With DFT-r2SCAN, we obtain for InGa2Se4 (P-42m) (+2.4% biaxial strain in the (100) plane, other dimensions held) a density of states within about 0.2 eV of the Fermi energy of 0.328 states/eV per atom.
With BLYP, we obtain for cubic BaSrNiSbO6 (F-43m) (biaxially strained by -2% in the (001) plane) a density of states within about 0.2 eV of the Fermi energy of 0.180 states/eV per atom.
With vdW-DF-cx, we obtain for tetragonal Ir2Ni3 (I4/mmm) a density of states within about 0.2 eV of the Fermi energy of 1.579 states/eV per atom.
Calculations on hexagonal Hf4AuZnC2 (P-6m2) with TPSS yield a density of states within about 0.2 eV of the Fermi energy of 0.581 states/eV per atom.
Calculations on tetragonal WZnSi2 (I-4m2) with optB88-vdW yield a density of states within about 0.2 eV of the Fermi energy of 0.639 states/eV per atom and an average Fermi velocity of 3.982 10⁵ m/s.
With DFT-HSE06, we obtain for monoclinic Fe2Pd2Ni5 (C2/m) (+3% biaxial strain in (010), no Poisson relaxation) a density of states within about 0.2 eV of the Fermi energy of 0.345 states/eV per atom, a spin polarization ratio near the Fermi energy of -39.19 % and a largest local spin magnetic moment μ_spin of 3.515 μB.
With MS-B86bl, we obtain for tetragonal In3AlSb4 (P4/mmm) (remark: doubtful) a density of states within about 0.2 eV of the Fermi energy of 0.520 states/eV per atom.
Calculations on tetragonal Ta8W (I4/mmm) ([100], [001] shear strain component = +1.8%) with DFT-PBEsol yield a density of states within about 0.2 eV of the Fermi energy of 1.190 states/eV per atom, a strain energy Es of 1.444 meV/atom and a σ_shear of 1.448 GPa.
With DFT-HSE06, we obtain for rhombohedral In3Al2N2As3 (R3m) (using the In3Al2N2P3 cell parameters) a density of states within about 0.2 eV of the Fermi energy of 0.048 states/eV per atom.
Calculations on Fe4Pt3Pd (C2/m) with DFT-r2SCAN yield a density of states within about 0.2 eV of the Fermi energy of 0.603 states/eV per atom, a spin polarization ratio near the Fermi energy of -57.92 % and a largest local spin magnetic moment μ_spin of 3.320 μB.
With r2SCAN+D3(BJ), we obtain for trigonal HfTi2Te6 (P-31m) (biaxially strained by -1.2% in the (0001) plane) (remark: doubtful: the average over energy may be far from the value at the Fermi level itself, and can even change the other way) a density of states within about 0.2 eV of the Fermi energy of 0.393 states/eV per atom.
With HSE03, we obtain for tetragonal LaPd5Al4 (P4/mmm) a density of states within about 0.2 eV of the Fermi energy of 0.317 states/eV per atom.
Calculations on V5Se4 (I4/m) with DFT-r2SCAN yield a density of states within about 0.2 eV of the Fermi energy of 0.696 states/eV per atom.
Calculations on tetragonal NpCuSbO (P4/nmm) with WC yield a density of states within about 0.2 eV of the Fermi energy of 1.527 states/eV per atom, a spin polarization ratio near the Fermi energy of 86.93 % and a largest local spin magnetic moment μ_spin of 3.186 μB.
Calculations on tetragonal Ni5CdP (P4/mmm) (using the Ni5InP cell parameters) with DFT-HSE06 yield a density of states within about 0.2 eV of the Fermi energy of 0.373 states/eV per atom.
With DFT (LDA), we obtain for cubic FeGa (Pm-3m) a density of states within about 0.2 eV of the Fermi energy of 1.129 states/eV per atom, an average Fermi velocity of 2.868 10⁵ m/s, a spin polarization ratio near the Fermi energy of -70.82 % and a largest local spin magnetic moment μ_spin of 0.642 μB.